We ran r2SCAN meta-GGA on a CuInP2S6 single layer adopting the CuInP2S6-type lattice (at +1% biaxial strain, in a form with no polar shift, on the polar form's lattice) (remark: not checked against measurements) and found that its energy difference from the polar phase is 339.07 meV per 10-atom cell.
We ran DFT-LDA on zinc blende GaN with Ca on 12.5% of the cation sites and Ti on 12.5% of the cation sites (stress-free, one quasi-random Ga36Ca6Ti6N48 cell) (remark: not checked against measurements; sensitive to the k-mesh or electronic state) and found that its energy relative to the wurtzite phase is 15.1 meV per formula unit.
We ran r²SCAN+rVV10 on regular Zn-O bonding site near the all-amorphous interface of Al2O3 on InGaZn4O7 (0.1 Å into the amorphous InGaZn4O7 from interface 2, total charge 0, reaction: Zn-O + H2 → Zn-H + H-O) (remark: one path at one site in one model; not checked against measurements) and found that its forward barrier height is 0.91 eV, its E_TS − E_FS is 0.96 eV and its reaction energy is -0.05 eV.
We ran r2SCAN meta-GGA on an O atom (bonded to 2 In and 1 Ga; 3.75 Å from the defect) at interstitial H (charge +1; as a hydroxyl; nearest metals In at 2.6 Å, Zn at 2.6 Å, In at 2.7 Å, In at 2.8 Å and Ga at 3.2 Å) in In-Ga-Zn oxide (amorphous, 4:1:1 metal atomic ratio) (remark: not checked against measurements; a learned potential made the glass; without the cell's charged background, about 0.2 eV higher per unit of positive charge; with the core hole its sign may differ) and found that its initial-state O 1s core-level binding energy shift relative to the O average in the defect-free film is -0.34 eV and its O 1s binding energy shift without final-state effects, relative to the same atom in the absence of the defect is -0.01 eV.
When N on O's site in θ-Al2O3 (space group C2/m) (charge 0, spin 1/2, on the O site with 3 Al at a mean 1.79 Å, about Cs symmetry, nucleus: Al with 3 O at 1.75 to 1.79 Å and 1 N at 1.82 Å, 1.82 Å from the atom with the most spin, mean of 2 alike) is calculated with HSE06 hybrid DFT (remark: the isotropic part lacks core polarization), the ²⁷Al Fermi contact coupling A_iso is -34.4 MHz and the b(²⁷Al) = (A_∥ − A_iso)/2 is -0.86 MHz.
When the dissociation step Zn(C2H5)(a) → Zn(a) + C2H5(a) on cobalt (0001) is calculated with harmonic transition-state theory on rev-vdW-DF2 (remark: this method missed its lab check on barriers), the log₁₀ of the forward rate constant k_f (s⁻¹) at 200 °C is 4.0, the log₁₀ of the forward rate constant k_f (s⁻¹) at 300 °C is 5.3, the log₁₀ of the forward rate constant k_f (s⁻¹) at 400 °C is 6.3 and the 300 °C reverse rate constant per site at unit coverages, log10(k/s⁻¹) is 5.4.
We ran HSE06 hybrid DFT on (O2)_i in amorphous In–Ga–Zn–O (In:Ga:Zn = 2:1:1) (remark: a learned potential made the glass; not checked against measurements, and a related check on crystals missed) and found that its standard deviation over sites beside voids of the effective correlation energy U is 0.43 eV.
When a polar o-phase (Pca21) HfO2 (011) film with 4 layers of metal ions and vacuum on both sides (polar axis c, with 1 × (OH⁻ added on the positive face and H⁺ added on the negative face) per 37 Å² cell) is calculated with HSE06 on r²SCAN+rVV10 geometries (remark: not checked against measurements; sensitive to the arrangement of H), the E_vac at the face with positive polarisation charge referenced to E_vac at the face with negative polarisation charge is 1.29 eV and the ionisation energy change ΔIE from the bare film (bulk band-edge reference, two-face average) is 0.18 eV.
When MoSi2 (space group I4/mmm) (C11b structure, in uniaxial strain normal to (001), lateral lattice held) is calculated with DFT (PBEsol) (remark: not checked against measurements; in r2SCAN an instability sets in before the peak), the uniaxial-strain ideal strength σ_ideal at the first Cauchy stress maximum is 37.3 GPa and the engineering strain corresponding to the ideal tensile strength is 18 %.
When the gas-phase dissociation CrO2H(OiPr) → CrO2H + OiPr is calculated with r²SCAN-D4//ωB97X-D3(BJ) (remark: not checked against measurements; the double hybrid and the other functionals disagree), the bond dissociation energy at 0 K is 3.94 eV.
We ran rev-vdW-DF2//r²SCAN+rVV10 on the reaction Sr* + 2 F* + Al(CH3)3(g) → Sr vacancy + SrF(CH3)(g) + AlF(CH3)2(g) at a top Sr atom (originally bonded to 7 F) on (111) facet of SrF2 (1.29 nm² cell) (remark: r2SCAN+rVV10 missed its lab check on which materials etch) and found that its overall reaction energy per removed atom is 6.82 eV.
When [As(C3H3O4)(OH)2](aq) (trigonal pyramidal, singlet, ligand bound by 1 carboxyl O, protonated at carboxyl O; ligand, in any protonation state: malonate) is calculated with B3LYP-D4/C-PCM with no outer waters, the maximum harmonic frequency ω_max is 3748 cm⁻¹.
When an O atom (bonded to 1 Ga and 3 Zn; 3.84 Å from the defect) at an O vacancy (charge 0; the missing O was bonded to 1 Ga and 3 Zn; nearest metals Ga at 1.6 Å, Zn at 1.8 Å, Zn at 2.5 Å, Zn at 2.7 Å and Ga at 3.6 Å) in amorphous gallium-zinc oxide (1:1 Ga:Zn) is calculated with LAK on r²SCAN geometries (remark: such values missed their lab check; a learned potential made the glass), the nuclear quadrupole coupling constant C_Q of ¹⁷O is 3.96 MHz.
When a C atom (bonded to H, 2 C and Y; one of 12 alike) of intact adsorbed Y(MeCp)3 on hydroxylated α-cristobalite SiO2(101) (single silanols, 4.9 OH/nm²) (coverage 0.61 per nm²) is calculated with PBEsol ΔSCF on r²SCAN+rVV10 geometries (remark: not checked against measurements), the core-level C 1s binding-energy shift (relative to C bonded to H, 2 C and Y in gaseous Y(MeCp)3, 1.41, 1.42 and 2.65 Å from its heavy neighbours) is -0.40 eV.
When a short-circuited Al(111)/wurtzite Al0.67Sc0.33N(0001)/Al(111) capacitor (8 cation planes thick, ordered alloy with zigzag chains of the rarer cation, fcc Al strained to fit the film, abrupt single-domain model, with 1/3 N added for each outermost cation at its top interface, polarized away from the top interface) is calculated with LDA on r²SCAN+rVV10 geometries (remark: not checked against measurements; an electrode reconstructed; an electrode reconstructed in the reference capacitor), the Δ(E_CBM − E_F) at the top interface relative to the stoichiometric termination is -0.14 eV.
We ran PBEsol ΔSCF on r²SCAN+rVV10 geometries on a Si atom (bonded to 4 F, and to N of the surface) of intact adsorbed SiF4 on β-Si3N4(0001) (6.0 NH2/nm², 6.0 NH/nm²) (coverage 0.67 per nm²) (remark: its lab check passed, but had no case like this) and found that its Si 2p3/2 BE (vs. E_vac of the adsorbate-free surface, one-point calibration to experiment) is 107.41 eV and its Si 2p3/2 binding energy shift relative to the substrate peak is 2.86 eV.